Simulation summary

Compound & Symmetry & Theory & Volume after relaxation with a machine-learning potential only [Å³/atom] & MLIP formation energy of the MLIP-relaxed structure [eV/atom] & Energy above hull (E$_{hull}$) from relaxation with only a machine learning interatomic potential [meV per atom] \\
\hline
YAuTe$_{2}$ & P2$_{1}$/c, No. 14 & a learned potential, which relaxed it where DFT didn't & 28.84 & -0.956 & 104 \\
Mn$_{3}$B$_{2}$O$_{6}$ & C2/m, No. 12 & the learned potential PET-OMATPES, at its own relaxed structure and not DFT's & 10.65 & -2.250 & 25 \\
Er$_{3}$NiBe$_{3}$Si$_{2}$ & P$\bar{6}$2m, No. 189 & a learned potential, which relaxed it where DFT didn't & 16.21 & -0.438 & 145 \\
CsNi3Sn5 & P6/mmm & a learned potential, which relaxed it where DFT didn't & 24.81 & -0.273 & 35 \\
SrSc$_{2}$ThO$_{6}$ & Pmc2$_{1}$, No. 26 & the learned potential PET-MAD, at its own relaxed structure and not DFT's & 13.20 & -3.808 & 7 \\
RbPd$_{3}$GeAs & C2/m, No. 12 & the learned potential PET-MAD, at its own relaxed structure and not DFT's & 21.91 & -0.470 & 67 \\
Pd$_{3}$Tl$_{2}$Pb$_{4}$ & P6/mmm, No. 191 & a learned potential, which relaxed it where DFT didn't & 24.11 & -0.146 & 82 \\
CaSn2Cl6 & Amm2 & the learned potential PET-MAD, at its own relaxed structure and not DFT's & 25.59 & -1.657 & 22 \\